DFT results

With r²SCAN+rVV10, we obtain for Sn_Al in cubic ordered AlSb0.75As0.25 (#215) (ordered alloy) (remark: this charge state isn't settled) a shortest Sn–As bond length, q = 0 of 2.78 Å and a displacement of Sn from the lattice site in charge state 0 of 0.06 Å.